Computed values

With optB88-vdW, we obtain for n = 2 Ruddlesden–Popper Ba3Hf2S7 a hole mass (harmonic mean over directions) of 0.786 m_e.
Calculations on Mg2Sc2MoWO8 (C2/m, no. 12) (uniaxial [010] strain of +0.75%) with vdW-DF2 (remark: not the ground state; doubtful: the run may have ended in a false, metastable or unconverged electronic or spin state) yield a largest spin moment on one atom of 0.000 μB.
Calculations on wurtzite ZnS (P63mc, no. 186) with r2SCAN+D3(BJ)-ATM yield a calculated band gap of 2.83 eV. Experiment gives it a band gap of 3.91 eV (2H, 2 K, gap at Gamma).
With optB88-vdW, we obtain for YZrSb2 (R-3m, no. 166) (remark: without LO-TO splitting) a highest zone-center phonon of 190 cm-1.
With PET-OMAD-S+D3(BJ) (machine-learned potential), we obtain for YBiS2Se (P2/m, no. 10) a bulk modulus of 38 GPa.
With r2SCAN+rVV10, we obtain for SnCo3Ge2 (P6/mmm, no. 191) a formation energy of -0.10 eV/atom.
With DFT (PBEsol), we obtain for Mn3Pb (P63/mmc) a formation energy of 0.42 eV/atom.
With DFT (PBEsol), we obtain for LaYPd2O5 (Pm) a transverse speed of sound in a polycrystal of 2.654 km/s and an elastic Debye temperature of 377.8 K.